In-Zn-O in the amorphous phase (In:Zn at. ratio 2:1), In atom (bonded to 6 O; 2.88 Å from the defect) at interstitial H (charge -1; as a hydroxyl; nearest metals Zn at 2.5 Å, Zn at 2.6 Å, In at 2.7 Å, In at 2.8 Å and In at 2.9 Å) by HSE06 on r2SCAN geometries (remark: such values missed their lab check, which had only other elements; a learned potential made the glass; metals trap two of the electrons, and in HSE06 such forms are almost never as stable as charge +1; includes a lasting rearrangement of the glass) => ¹¹⁵In quadrupole coupling C_Q (eQV_zz/h) -197 MHz
amorphous phase of In-Ga-Zn-O with 3:2:1 cation stoichiometry, In atom (bonded to 6 O; 3.71 Å from the defect) at interstitial H (charge -1; as H on metal; nearest metals In at 1.8 Å, In at 1.9 Å, Ga at 2.9 Å, Ga at 3.0 Å and Ga at 3.1 Å) by LAK on r2SCAN geometries (remark: such values missed their lab check, which had only other elements; a learned potential made the glass; usually not the lowest form at this charge; includes a lasting rearrangement of the glass) => ¹¹⁵In quadrupole coupling C_Q (eQV_zz/h) -229 MHz